Calculated properties

## BaN2S2Sr4 [C2/m, #12]
r²SCAN results
ρ_calc: 4.093 g cm⁻³
mean distance to the closest neighbouring atom: 2.665 angstrom
cell parameter a: 13.95 angstrom
lattice constant b: 5.034 angstrom
angle β between the conventional lattice vectors a and c: 125.2 °
mean nearest-neighbour (NN) distance of strontium for a coordination number of 3: 2.693 angstrom